Simulation summary

Calculations on a Si dangling bond (backed by three O) near the interface of SiO2 on Si(001) (model 4) (3.3 Å into the amorphous SiO2 from interface 1, Fermi level at the VBM of Si, against H2 molecules) with HSE06 (remark: one site in one model; its depth differs with its charge; not checked against measurements) yield a defect formation energy with the hydrogen-passivated site as the starting structure, charge +1 of 1.14 eV.

Calculations on a three-Ga-backed N dangling-bond trap near Si3N4 on polar-face GaN (interface 2: N-face GaN(000-1)/Si3N4, depth into GaN: 1.0 Å, Fermi level: GaN VBM, reference: H2 molecule) with HSE06 (remark: one site in one model; the defect moves or rebonds away from this site; not checked against measurements) yield a defect formation energy with the hydrogen-passivated site as the starting structure, charge +1 of 0.11 eV and a defect formation energy with the hydrogen-passivated site as the starting structure, charge -1 of 2.85 eV.